{"formula": "AgIO2F2", "sg": "Cmcm", "xc": "r2SCAN+rVV10 shifted to the HSE06 gap", "RI (long-wavelength limit)": 1.88, "high-frequency dielectric constant": 3.53, "index of refraction at 589 nm": 1.93, "zero-frequency electronic birefringence Δn(0)": 0.122, "Δn(589 nm)": 0.134, "Abbe's number": 24}
{"formula": "La2ScAlS6", "sg": "P21/c", "xc": "r2SCAN shifted to the HSE06 gap", "RI (long-wavelength limit)": 2.60, "high-frequency dielectric constant": 6.74, "index of refraction at 589 nm": 2.77, "zero-frequency electronic birefringence Δn(0)": 0.033, "Δn(589 nm)": 0.048, "Abbe's number": 11}
{"formula": "Zn3InAlSe6", "sg": "R3", "xc": "r2SCAN+rVV10 shifted to the HSE06 gap", "RI (long-wavelength limit)": 2.49, "high-frequency dielectric constant": 6.19, "index of refraction at 589 nm": 2.67, "zero-frequency electronic birefringence Δn(0)": 0.022, "Δn(589 nm)": 0.039, "optical absorption edge at 1 μm⁻¹ (direct transitions only) [eV]": 2.47}
{"formula": "Rh2TeSeBr2", "sg": "Cm", "xc": "r2SCAN+rVV10 shifted to the HSE06 gap", "RI (long-wavelength limit)": 3.17, "high-frequency dielectric constant": 10.1, "index of refraction at 589 nm": 4.13, "zero-frequency electronic birefringence Δn(0)": 0.453, "Δn(589 nm)": 0.719, "optical absorption edge at 1 μm⁻¹ (direct transitions only) [eV]": 1.80}
{"formula": "RbKThBr6", "sg": "P-31c", "xc": "r2SCAN+rVV10 shifted to the HSE06 gap", "RI (long-wavelength limit)": 1.67, "high-frequency dielectric constant": 2.80, "index of refraction at 589 nm": 1.70, "zero-frequency electronic birefringence Δn(0)": 0.009, "Δn(589 nm)": 0.010, "Abbe's number": 34}
{"formula": "CsCdAsS3", "sg": "P21/c", "xc": "r2SCAN+rVV10 shifted to the HSE06 gap", "RI (long-wavelength limit)": 2.18, "high-frequency dielectric constant": 4.75, "index of refraction at 589 nm": 2.29, "zero-frequency electronic birefringence Δn(0)": 0.163, "Δn(589 nm)": 0.201, "Abbe's number": 15}
{"formula": "Na5AlO4", "sg": "Pmmn", "xc": "r2SCAN shifted to the HSE06 gap", "RI (long-wavelength limit)": 1.56, "high-frequency dielectric constant": 2.44, "index of refraction at 589 nm": 1.59, "zero-frequency electronic birefringence Δn(0)": 0.022, "Δn(589 nm)": 0.024, "Abbe's number": 29}
{"formula": "Y2MnSnO6", "sg": "R3", "xc": "r2SCAN+U shifted to the HSE06 gap", "RI (long-wavelength limit)": 1.95, "high-frequency dielectric constant": 3.82, "index of refraction at 589 nm": 1.99, "zero-frequency electronic birefringence Δn(0)": 0.040, "Δn(589 nm)": 0.042, "Abbe's number": 35}
{"formula": "Tl2CdGeS4", "sg": "I-42m", "xc": "r2SCAN+rVV10 shifted to the HSE06 gap", "RI (long-wavelength limit)": 2.68, "high-frequency dielectric constant": 7.21, "index of refraction at 589 nm": 2.95, "zero-frequency electronic birefringence Δn(0)": 0.140, "Δn(589 nm)": 0.142, "optical absorption edge at 1 μm⁻¹ (direct transitions only) [eV]": 2.60}
{"formula": "BaThWN4", "sg": "P21/m", "xc": "r2SCAN shifted to the HSE06 gap", "RI (long-wavelength limit)": 2.36, "high-frequency dielectric constant": 5.59, "index of refraction at 589 nm": 2.48, "zero-frequency electronic birefringence Δn(0)": 0.159, "Δn(589 nm)": 0.192, "Abbe's number": 16}
{"formula": "Rb6CdBr8", "sg": "Fm-3m", "xc": "r2SCAN+rVV10 shifted to the HSE06 gap", "RI (long-wavelength limit)": 1.62, "high-frequency dielectric constant": 2.62, "index of refraction at 589 nm": 1.65, "Abbe's number": 33, "optical absorption edge at 1 μm⁻¹ (direct transitions only) [eV]": 4.76, "calculated excess of the optical onset over the energy gap [eV]": 0.15}
{"formula": "Ca6PoSe5", "sg": "C2/m", "xc": "r2SCAN shifted to the HSE06 gap with spin–orbit coupling", "RI (long-wavelength limit)": 2.32, "high-frequency dielectric constant": 5.39, "index of refraction at 589 nm": 2.47, "zero-frequency electronic birefringence Δn(0)": 0.001, "Δn(589 nm)": 0.001, "optical absorption edge at 1 μm⁻¹ (direct transitions only) [eV]": 2.82}
{"formula": "Gd2SiO4Te", "sg": "Pbcm", "xc": "r2SCAN shifted to the HSE06 gap", "RI (long-wavelength limit)": 2.31, "high-frequency dielectric constant": 5.32, "index of refraction at 589 nm": 2.42, "zero-frequency electronic birefringence Δn(0)": 0.058, "Δn(589 nm)": 0.081, "Abbe's number": 12}
{"formula": "PuNbO4", "sg": "C2/c", "xc": "r2SCAN shifted to the HSE06 gap", "RI (long-wavelength limit)": 2.23, "high-frequency dielectric constant": 4.99, "index of refraction at 589 nm": 2.35, "zero-frequency electronic birefringence Δn(0)": 0.124, "Δn(589 nm)": 0.173, "optical absorption edge at 1 μm⁻¹ (direct transitions only) [eV]": 2.72}
{"formula": "KPbIF2", "sg": "Cmcm", "xc": "r2SCAN shifted to the HSE06 gap with spin–orbit coupling", "RI (long-wavelength limit)": 1.95, "high-frequency dielectric constant": 3.79, "index of refraction at 589 nm": 2.03, "zero-frequency electronic birefringence Δn(0)": 0.070, "Δn(589 nm)": 0.094, "Abbe's number": 16}
{"formula": "KPbYBr6", "sg": "P-31c", "xc": "r2SCAN shifted to the HSE06 gap with spin–orbit coupling", "RI (long-wavelength limit)": 1.89, "high-frequency dielectric constant": 3.58, "index of refraction at 589 nm": 1.96, "zero-frequency electronic birefringence Δn(0)": 0.055, "Δn(589 nm)": 0.067, "Abbe's number": 18}